First-principles data

With MEAM (force field), we obtain for the (110) fcc calcium surface (11.7 Å film) a γ_surf of 0.5 J/m^2. With LDA, we obtain for the (10-10) Mo2W surface (P-3m1) (11.5 Å film) (remark: doubtful: it includes the strain energy of another functional's geometry) a γ_surf of 3.6 J/m^2. With PBEsol, we obtain for the (001) Bi2In2Ni3 surface (C2/m) (10.2 Å film) a γ_surf of 0.9 J/m^2. Calculations on the (010) surface of C54 TiSi2 (Fddd) (8.1 Å film) with PBE (remark: doubtful: it includes the strain energy of another functional's geometry) yield a γ_surf of 2.0 J/m^2. Calculations on the (001) ordered Ge0.5Si0.5O2 surface (P2_1/c) (9.4 Å film) with SevenNet-l3i5 (machine-learned potential) yield a γ_surf of 1.5 J/m^2. With PBE, we obtain for the (10-10) α-zirconium surface (13.8 Å film) (remark: doubtful: it includes the strain energy of another functional's geometry) a γ_surf of 1.6 J/m^2. In the lab, Zr (α (hcp), P63/mmc) shows a mean surface energy of 1.9 J/m². With LDA, we obtain for the (11-20) ordered ZnS0.5Se0.5 surface (R3m) (7.8 Å film) a γ_surf of 0.6 J/m^2. Calculations on the (100) surface of InGa2As3 (Imm2) (4.1 Å film) with SevenNet-l3i5 (machine-learned potential) yield a γ_surf of 0.4 J/m^2. Calculations on the (11-20) surface of NiFe (R-3m) (5.0 Å film) with PBE yield a γ_surf of 2.2 J/m^2. With r2SCAN, we obtain for the (001) wolframite-type nickel(II) tungstate surface (4.9 Å film) (remark: doubtful: it includes the strain energy of another functional's geometry) a γ_surf of 1.3 J/m^2. With MACE-MPA-0 (machine-learned potential), we obtain for the (110) zincblende gallium(III) phosphide surface (F-43m) (3.8 Å film) a γ_surf of 0.7 J/m^2. In experiments on the (110) surface of GaP (F-43m), the surface energy is 0.94 J/m² ((110) face, fracture energy, fracture experiments). Calculations on the (111) face-centered cubic indium surface (10.7 Å film) with PBE (remark: doubtful: it includes the strain energy of another functional's geometry) yield a γ_surf of 0.3 J/m^2. When In (I4/mmm) is measured, the mean surface energy is 0.674 J/m² (high temperature, near melting point). Calculations on the (001) titanium monoselenide surface (Pnma) (6.3 Å film) with r2SCAN yield a γ_surf of 0.8 J/m^2. With PET-OMat-S (machine-learned potential), we obtain for the (010) NiCoGe2 surface (Pmn2_1) (21.3 Å film) a γ_surf of 1.9 J/m^2. With CHGNet 0.3.0+D3(BJ) (machine-learned potential), we obtain for the (100) hafnium silicon selenide surface (P4/nmm) (8.9 Å film) a γ_surf of 1.5 J/m^2. Calculations on the (010) Ta3CN2 surface (Amm2) (9.1 Å film) with PBEsol yield a γ_surf of 3.5 J/m^2. With PBE, we obtain for the (11-20) ordered Ta0.5Nb0.5C surface (R-3m) (4.8 Å film) a γ_surf of 3.3 J/m^2. With PBE, we obtain for the (100) In3Mg surface (I4/mmm) (4.6 Å film) a γ_surf of 0.5 J/m^2. With PBE, we obtain for the (010) Zr3CN2 surface (Immm) (9.3 Å film) a γ_surf of 1.4 J/m^2. Calculations on the (110) surface of zinc-blende CdTe (F-43m) (6.9 Å film) with PBEsol yield a γ_surf of 0.3 J/m^2. Calculations on the (110) surface of PtPdSi2 (Pmc21) (9.2 Å film) with PET-OMat-S (machine-learned potential) yield a γ_surf of 1.0 J/m^2. Calculations on the (010) vanadium-gallium surface (Cmmm) (4.2 Å film) with r2SCAN+rVV10 (remark: doubtful: it includes the strain energy of another functional's geometry) yield a γ_surf of 2.2 J/m^2. Calculations on the (001) surface of PtCu2Al2 (C2/m) (17.8 Å film) with r2SCAN yield a γ_surf of 1.6 J/m^2. With SevenNet-l3i5 (machine-learned potential), we obtain for the (100) tetragonal strontium titanium oxide surface (I4/mcm) (11.0 Å film) a γ_surf of 0.9 J/m^2. Calculations on the (110) surface of AlN (F-43m) (9.3 Å film) with PBEsol yield a γ_surf of 2.4 J/m^2. With PET-MAD-S 1.6 (machine-learned potential), we obtain for the (11-20) BiGaMg4 surface (R-3m) (7.0 Å film) a γ_surf of 0.7 J/m^2. Calculations on the (111) palladium ditelluride surface (Pa-3) (11.4 Å film) with PBEsol yield a γ_surf of 0.6 J/m^2. With vdW-DF-cx, we obtain for the (11-20) surface of SrMg2CO (P3m1) (7.5 Å film) (remark: doubtful: it includes the strain energy of another functional's geometry) a γ_surf of 1.2 J/m^2. Calculations on the (100) ordered CdS0.8Se0.2 surface (Imm2) (6.2 Å film) with PBEsol yield a γ_surf of 0.4 J/m^2. Calculations on the (111) surface of W (Im-3m) (3.6 Å film) with r2SCAN+rVV10 (remark: doubtful: it includes the strain energy of another functional's geometry) yield a γ_surf of 4.0 J/m^2. Experiment gives W (Im-3m) a mean surface energy of 2.9 J/m² (crystal-vapor). Calculations on the (001) B20 ruthenium monosilicide surface (7.1 Å film) with PET-MAD-S 1.6 (machine-learned potential) yield a γ_surf of 2.3 J/m^2. With RPBE, we obtain for the (111) surface of L12 TaCo3 (Pm-3m) (10.4 Å film) (remark: doubtful: it includes the strain energy of another functional's geometry) a γ_surf of 2.5 J/m^2.